DFT results

At the Stillinger-Weber (force field) level, CdTe (cadmium telluride) (ε_biax = -3% in the (001) plane, all other strains zero) shows a lowest optical phonon at the zone centre (negative if imaginary) of 213.5 cm⁻¹.
According to CHGNet 0.3.0+D3(BJ) (machine-learned potential), Ta2O5 (space group P21/m) (on the lattice of V2O5) (remark: doubtful: it relaxed to a cell whose proportions differ from the given one's by over 8%) has a lowest optical phonon at the zone centre (negative if imaginary) of 54.59 cm⁻¹.
At the PET-OMat-S (machine-learned potential) level, Hf4AlN3 (space group P6_3/mmc) shows a lowest optical phonon at the zone centre (negative if imaginary) of 35.57 cm⁻¹.
At the PET-MAD-S 1.6 (machine-learned potential) level, Al2Cu (space group P-3m1) (+1.5% [1-100] uniaxial strain) shows a lowest optical phonon at the zone centre (negative if imaginary) of 155.4 cm⁻¹.
According to DFT (r2SCAN), ordered Ta0.5Nb0.5C (space group P-6m2) has a lowest optical phonon at the zone centre (negative if imaginary) of 154.2 cm⁻¹.
According to GFN1-xTB (tight binding), Ga2Al2BP5 (space group R3m) has a lowest optical phonon at the zone centre (negative if imaginary) of 59.85 cm⁻¹.
At the PET-OMat-S (machine-learned potential) level, CaGa2 (space group P6_3/mmc) (+1% isotropic strain within the (0001) plane) shows a lowest optical phonon at the zone centre (negative if imaginary) of 101.5 cm⁻¹.
According to DFT (PBEsol), Sb2CS (space group R3m) has a lowest optical phonon at the zone centre (negative if imaginary) of 36.78 cm⁻¹.
According to vdW-DF, ordered Hf0.5Zr0.5O2 (space group P-4m2) (at p = 3 GPa) has a lowest optical phonon at the zone centre (negative if imaginary) of 55.69 cm⁻¹.
According to DFT (PBEsol), In4BrClI2 (space group Cm) (at p = 1 GPa) has a lowest optical phonon at the zone centre (negative if imaginary) of 24.48 cm⁻¹.
According to MACE-MPA-0 (machine-learned potential), WSiC2 (space group P63mc) has a lowest optical phonon at the zone centre (negative if imaginary) of 65.53 cm⁻¹.
At the PBE+D3(BJ) level, ScCl3 (scandium(III) chloride) (space group R-3) (+4.5% isotropic strain within the (0001) plane) shows a lowest optical phonon at the zone centre (negative if imaginary) of 71.97 cm⁻¹.
According to PET-OMat-S (machine-learned potential), Ba2HfTe4 (space group I4/mmm) has a lowest optical phonon at the zone centre (negative if imaginary) of -28.84 cm⁻¹.
According to GFN1-xTB (tight binding), WS3 (tungsten trisulphide) (space group Pm-3m) (+3% isotropic strain within the (001) plane) has a lowest optical phonon at the zone centre (negative if imaginary) of -130.3 cm⁻¹.
At the PBE+D3(BJ) level, 1T-hafnium diselenide (+3% isotropic strain within the (0001) plane) shows a lowest optical phonon at the zone centre (negative if imaginary) of 97.42 cm⁻¹.
At the MACE-MPA-0 (machine-learned potential) level, In2NAs (space group Pmn2_1) (ε_biax = +3.6% in the (001) plane, all other strains zero) shows a lowest optical phonon at the zone centre (negative if imaginary) of 50.68 cm⁻¹.